Simulation summary

beta-PdZn (space group P4/mmm), in the FePd lattice
functional: r²SCAN
electronic DOS in a window of about ±0.2 eV centered on the Fermi energy: 0.261 states/eV per atom
average band velocity magnitude at E_F: 10.33 10⁵ m/s

C2PbSi (space group Pmm2)
functional: GGA-PBEsol
electronic DOS in a window of about ±0.2 eV centered on the Fermi energy: 0.337 states/eV per atom
average band velocity magnitude at E_F: 7.066 10⁵ m/s

L21 Co2GeZn, in the FeCo2Ge lattice
functional: RPBE
electronic DOS in a window of about ±0.2 eV centered on the Fermi energy: 0.646 states/eV per atom
average band velocity magnitude at E_F: 2.950 10⁵ m/s
highest spin magnetic moment among all atomic sites: 0.253 μ_B

Au5Sr (space group P6/mmm), uniaxial strain ∥ [0001]: +1.5%, transverse dimensions constant
functional: WC
electronic DOS in a window of about ±0.2 eV centered on the Fermi energy: 0.330 states/eV per atom

Bi2GaTl (space group P4/mmm)
functional: LDA
electronic DOS in a window of about ±0.2 eV centered on the Fermi energy: 0.450 states/eV per atom

Ca3Pb (space group Pm-3m), under biaxial strain of -2% in the (110) plane
functional: GGA-PBEsol
remark: doubtful: the average over energy may be far from the value at the Fermi level itself, and can even change the other way
electronic DOS in a window of about ±0.2 eV centered on the Fermi energy: 0.550 states/eV per atom
average band velocity magnitude at E_F: 1.925 10⁵ m/s

Si5C4Sn (space group R3m), at 1.5 GPa
functional: LDA
electronic DOS in a window of about ±0.2 eV centered on the Fermi energy: 0.214 states/eV per atom

O4SiW (space group Cmmm)
functional: GGA-PBE
electronic DOS in a window of about ±0.2 eV centered on the Fermi energy: 0.251 states/eV per atom

ordered Ba0.5Sr0.5VO3 (space group P-6m2), non-spin-polarized
functional: r²SCAN
remark: doubtful: the cell may not be fully relaxed
electronic DOS in a window of about ±0.2 eV centered on the Fermi energy: 0.170 states/eV per atom

Ir2PtSi4Ti (space group Pm), uniaxial strain ∥ [010]: -3%, transverse dimensions constant
functional: r²SCAN
electronic DOS in a window of about ±0.2 eV centered on the Fermi energy: 0.444 states/eV per atom
energy relative to the unstrained structure: 11.82 meV/atom
σ (uniaxial, tension positive): -8.273 GPa

ordered Hf0.5Zr0.5 (space group Cm), in the HfTi lattice
functional: GGA-PBE
electronic DOS in a window of about ±0.2 eV centered on the Fermi energy: 0.837 states/eV per atom

ZrVSiGe (space group Pmm2), at 10 GPa
functional: WC
electronic DOS in a window of about ±0.2 eV centered on the Fermi energy: 0.516 states/eV per atom

NbS2, sheet, +3% biaxial strain in its plane
functional: r²SCAN
electronic DOS in a window of about ±0.2 eV centered on the Fermi energy: 0.648 states/eV per atom

Sr2SnNbO6 (space group P4/mmm)
functional: GGA-PBE
electronic DOS in a window of about ±0.2 eV centered on the Fermi energy: 0.286 states/eV per atom
G_H: 72.31 GPa
Hill-averaged Young's modulus: 165.5 GPa
elastic stiffness c11: 207.2 GPa
elastic stiffness c12: -9.91 GPa
elastic stiffness c13: 22.59 GPa

IrNb3Si4 (space group Pm)
functional: GGA-PBE
electronic DOS in a window of about ±0.2 eV centered on the Fermi energy: 0.540 states/eV per atom

ordered CdS0.5Se0.5 (space group P4/mmm)
functional: PW91
remark: doubtful
electronic DOS in a window of about ±0.2 eV centered on the Fermi energy: 0.095 states/eV per atom

ordered W0.5Mo0.5OS (space group P-6m2), under biaxial strain of +2% in the (0001) plane
functional: PBE+D3(BJ)
electronic DOS in a window of about ±0.2 eV centered on the Fermi energy: 0.139 states/eV per atom
energy relative to the unstrained structure: 13.46 meV/atom
average in-plane normal stress (+ tensile, − compressive): 7.574 GPa

AsIn3Sb2 (space group P3m1)
functional: LDA
remark: doubtful
electronic DOS in a window of about ±0.2 eV centered on the Fermi energy: 0.046 states/eV per atom

B2 AlRu (space group Pm-3m)
functional: AM05+SOC
electronic DOS in a window of about ±0.2 eV centered on the Fermi energy: 0.801 states/eV per atom
average band velocity magnitude at E_F: 5.417 10⁵ m/s

HgSb2Si (space group R3m)
functional: LDA
electronic DOS in a window of about ±0.2 eV centered on the Fermi energy: 0.259 states/eV per atom
average band velocity magnitude at E_F: 9.189 10⁵ m/s

fluorite-type Al2Cu (space group Fm-3m), P = 20 GPa
functional: GGA-PBE
electronic DOS in a window of about ±0.2 eV centered on the Fermi energy: 0.264 states/eV per atom
average band velocity magnitude at E_F: 11.57 10⁵ m/s

Ag2Ba2BiP (space group P-6m2), under biaxial strain of +1.5% in the (11-20) plane
functional: GGA-PBEsol
remark: doubtful
electronic DOS in a window of about ±0.2 eV centered on the Fermi energy: 0.102 states/eV per atom

La3Si2 (space group P4/mbm), at 2 GPa
functional: LDA
electronic DOS in a window of about ±0.2 eV centered on the Fermi energy: 1.112 states/eV per atom

InLi2Rh (space group F-43m), P = 5 GPa
functional: LDA
electronic DOS in a window of about ±0.2 eV centered on the Fermi energy: 0.328 states/eV per atom
average band velocity magnitude at E_F: 7.983 10⁵ m/s

Li2ScTa (space group Pmm2), ε_[100] = -0.75%, uniaxial
functional: GGA-PBEsol
remark: doubtful: the average over energy may be far from the value at the Fermi level itself, and can even change the other way
electronic DOS in a window of about ±0.2 eV centered on the Fermi energy: 0.808 states/eV per atom

InLi2Sb (space group P4/mmm)
functional: SCAN
electronic DOS in a window of about ±0.2 eV centered on the Fermi energy: 0.275 states/eV per atom
average band velocity magnitude at E_F: 11.05 10⁵ m/s

ZrSeTe, sheet, -1.5% biaxial strain in its plane
functional: vdW-DF-cx
electronic DOS in a window of about ±0.2 eV centered on the Fermi energy: 0.280 states/eV per atom
energy relative to the unstrained structure: 4.461 meV/atom
average in-plane stress σ_2D (+ tensile, − compressive): -1.015 N/m

ordered HgS0.2Te0.8 (space group I4/mmm)
functional: GGA-PBEsol
electronic DOS in a window of about ±0.2 eV centered on the Fermi energy: 0.597 states/eV per atom

tetragonal rutile O2V
functional: GGA-PBEsol
electronic DOS in a window of about ±0.2 eV centered on the Fermi energy: 0.522 states/eV per atom
spin polarization ratio near the Fermi energy: 93.39 %
highest spin magnetic moment among all atomic sites: 0.834 μ_B

MoN2V (space group P-6m2)
functional: LDA
electronic DOS in a window of about ±0.2 eV centered on the Fermi energy: 0.376 states/eV per atom
average band velocity magnitude at E_F: 3.856 10⁵ m/s

Hf2ZrAl (space group Pmm2), +1.6% biaxial strain in the (010) plane, other dimensions held
functional: GGA-PBE
electronic DOS in a window of about ±0.2 eV centered on the Fermi energy: 0.889 states/eV per atom
average band velocity magnitude at E_F: 2.649 10⁵ m/s
energy relative to the unstrained structure: 7.535 meV/atom
average in-plane normal stress (+ tensile, − compressive): 3.435 GPa

AlBi2FeO6 (space group C2/m)
functional: vdW-DF-cx
electronic DOS in a window of about ±0.2 eV centered on the Fermi energy: 0.305 states/eV per atom
spin polarization ratio near the Fermi energy: -57.53 %
highest spin magnetic moment among all atomic sites: 2.084 μ_B